Computed values

r²SCAN predicts that the 119Sn Mössbauer parameters of Li4SnSb2 (space group No. 166) has an isomer shift (IS) at the Sn site relative to CaSnO3 or SnO2 of 3.35 mm/s, a Mössbauer quadrupole splitting of tin of 0.04 mm/s, a principal EFG component Vzz at the Sn site of -0.47 ×10²¹ V/m² and an asymmetry parameter of the electric field gradient at Sn of 0.00.